First-principles data

formula; symmetry; theory; bare plasma frequency ωpl [eV]; vF,rms [×10⁵ m/s]; bulk resistivity × electron mean free path [×10⁻¹⁶ Ω m²]; min. plasma freq. [eV]; maximum Drude plasma frequency [eV]; resistivity × MFP along the best axis [×10⁻¹⁶ Ω m²]
Sc4RhCu2Zn; R-3m, No. 166; DFT (r2SCAN); 4.45; 4.61; 12.0; 4.15; 4.59; 11.3